{"compound": "ZnAl2Si2", "space_group": "Pmma", "method": "r²SCAN", "cell volume per atom [Å3/atom]": 17.4}
{"compound": "CaCu3HfTc3O12", "space_group": "P21/m, monoclinic", "method": "r2SCAN+U", "shear modulus of elasticity [GPa]": 99, "elastic modulus (E) [GPa]": 260}
{"compound": "Sn3S4", "space_group": "C2/m, monoclinic", "method": "r2SCAN+rVV10", "net magnetization [μ_B/atom]": 0.00}
{"compound": "ScZr3N5", "space_group": "Cmcm, orthorhombic", "system": "nonmagnetic calculation", "method": "r²SCAN", "ΔH_f [eV/atom]": -1.84}